Calculated properties

With r2SCAN, we obtain for the 9 non-hydroxyl O atoms (those within 4 Å of the defect) at interstitial H (charge +1; as a hydroxyl; nearest metals In at 2.6 Å, In at 2.6 Å, Ga at 2.8 Å, Zn at 3.4 Å and In at 3.5 Å) in low-density amorphous InGaZnO4 (4.75 g/cm³) (remark: not checked against measurements; a learned potential made the glass; without the cell's charged background, about 0.2 eV higher per unit of positive charge) a mean initial-state ΔE_B(O 1s) relative to the same atoms with no defect of 0.07 eV.